At the PBEsol level, a neutral Si vacancy (site 3 of 15) in GeSi15 (space group Cm, #8) (48-atom cell, Si-rich) (remark: doubtful) shows a formation energy of 3.6 eV.
At the PBE level, a neutral Ge vacancy in TiGeO4 (space group P-421m, #113) (24-atom cell, from the pure elements) shows a formation energy of 9.9 eV.
At the PET-OMat-S+D3(BJ) (machine-learned potential) level, a neutral Mo vacancy (next to 3 S and 3 Se) in WMoS2Se2 (space group P3m1, #156) (36-atom cell, from the pure elements) shows a formation energy of 5.4 eV.
According to PBE, neutral interstitial N in B2 RuAl (space group Pm-3m, #221) (32-atom cell, Al-rich) has a formation energy of 0.7 eV.
At the PBE level, a neutral Ge vacancy (site 2 of 2) in GeSi4 (space group Cm, #8) (30-atom cell, Si-rich) shows a formation energy of 3.3 eV.
According to PBE, a neutral S vacancy (site 2 of 3) in Sn2S3Se (space group Imm2, #44) (24-atom cell, from the pure elements) has a formation energy of 1.2 eV.
At the LDA level, a neutral Si vacancy (site 4 of 7) in Ta2W2GeSi7 (space group Imm2) (24-atom cell, from the pure elements) (remark: doubtful: it includes the strain energy of another functional's geometry) shows a formation energy of 3.4 eV.
At the PET-MAD-S 1.6 (machine-learned potential) level, a neutral Pd vacancy (site 1 of 2) in NbMoPd2Si2 (space group Pmn21) (24-atom cell, from the pure elements) shows a formation energy of 1.6 eV.
At the PET-OMat-S (machine-learned potential) level, a neutral Zr vacancy in HfZrO4 (space group P-4m2) (24-atom cell, from the pure elements) shows a formation energy of 16.1 eV.
At the PBEsol level, a neutral Ge vacancy (site 3 of 3) in Sn4SiGe3 (space group Pm) (32-atom cell, from the pure elements) shows a formation energy of 1.7 eV.
At the PBE level, neutral interstitial Li in SiO2 (space group P1, #1) (24-atom cell, Si-rich) shows a formation energy of 1.1 eV.
According to PBEsol, neutral interstitial O in In3GaN4 (space group P63mc, #186) (32-atom cell, from the pure elements) (remark: doubtful: it includes the strain energy of another functional's geometry) has a formation energy of 1.2 eV.
According to PBE+D4, a neutral Sb vacancy (next to 3 Ga and 1 In) in InGaAlSb3 (space group P3m1, #156) (24-atom cell, from the pure elements) (remark: doubtful: the cell isn't fully relaxed) has a formation energy of 2.2 eV.
According to r2SCAN, a neutral C-on-N antisite in Hf2TiCN2 (space group I4/mmm) (30-atom cell, from the pure elements) has a formation energy of 1.6 eV.
At the rev-vdW-DF2 level, a neutral Se vacancy (site 3 of 4) in Ga2TeSe (space group P3m1, #156) (48-atom cell, from the pure elements) (remark: doubtful: it includes the strain energy of another functional's geometry) shows a formation energy of 2.9 eV.
According to PET-OMAD-S (machine-learned potential), a neutral Cu vacancy in Mg6CuSb (space group Amm2) (32-atom cell, from the pure elements) has a formation energy of 0.2 eV.
According to r2SCAN, a neutral Cl vacancy (site 4 of 6) in Ru2Cl3Br3 (space group Pm, #6) (32-atom cell, from the pure elements) (remark: doubtful: it includes the strain energy of another functional's geometry) has a formation energy of 2.4 eV.
According to LDA, a neutral Sb vacancy (next to 1 Ga and 3 In) in InGaPSb (space group R3m, #160) (32-atom cell, from the pure elements) (remark: doubtful: it includes the strain energy of another functional's geometry) has a formation energy of 1.6 eV.
At the r2SCAN level, a neutral O interstitial in Rh2O3 (space group R-3c) (40-atom cell, Rh-rich) (remark: doubtful) shows a formation energy of 4.2 eV.
At the PBE+D3(BJ) level, the neutral Al self-interstitial in GaAl5P6 (space group Pm, #6) (24-atom cell, from the pure elements) (remark: doubtful: it includes the strain energy of another functional's geometry) shows a formation energy of 3.2 eV.
According to PBEsol, a neutral Ge antisite on the Sn site in GeSiCSn (space group P3m1, #156) (36-atom cell, from the pure elements) has a formation energy of 0.3 eV.
At the PBE+D3(BJ) level, a neutral S vacancy (site 4 of 5) in Mo4S5Te3 (space group P3m1, #156) (36-atom cell, from the pure elements) shows a formation energy of 3.6 eV.
According to PBEsol, a neutral Ti antisite on the Zr site in Ba2ZrTiO6 (space group Fm-3m, #225) (40-atom cell, from the pure elements) has a formation energy of 0.9 eV.
At the r2SCAN+SOC level, the neutral Nb self-interstitial in NbP (space group I41md, #109) (36-atom cell, P-rich) (remark: doubtful: it includes the strain energy of another functional's geometry) shows a formation energy of 8.4 eV.
According to r2SCAN, a neutral Zn antisite on the S site in Zn4SSeTe2 (space group Cm, #8) (32-atom cell, from the pure elements) has a formation energy of 4.4 eV.
According to PBEsol, a neutral N vacancy (site 3 of 4) in Sc7AlN8 (space group C2/m, #12) (32-atom cell, from the pure elements) (remark: doubtful) has a formation energy of 3.6 eV.
According to PBEsol, a neutral H interstitial in Ag5O6I (space group R-3c) (24-atom cell, from the pure elements) (remark: doubtful) has a formation energy of -0.3 eV.
According to vdW-DF, a neutral C vacancy in Al2CTe (space group R3m, #160) (28-atom cell, from the pure elements) (remark: doubtful: it includes the strain energy of another functional's geometry) has a formation energy of 1.4 eV.
According to MACE-MPA-0 (machine-learned potential), a neutral C vacancy (next to 5 Ta and 1 Zr) in ZrTa4C5 (space group C2/m, #12) (30-atom cell, from the pure elements) has a formation energy of 0.7 eV.
At the PBEsol level, a neutral N vacancy (next to 3 Ge and 1 Si) in ZrGe3Si2N8 (space group R-3m, #166) (28-atom cell, from the pure elements) shows a formation energy of 2.9 eV.
At the PBEsol level, a neutral Ge vacancy (site 1 of 2) in GeSi6 (space group Cm, #8) (42-atom cell, Si-rich) (remark: doubtful: it relaxed to a cell whose proportions differ from the given one's by over 8%) shows a formation energy of 3.2 eV.
According to PET-OMat-S+D3(BJ) (machine-learned potential), a neutral P antisite on the In site (next to 1 As and 3 P) in In2PAs (space group P3m1, #156) (36-atom cell, from the pure elements) has a formation energy of 2.1 eV.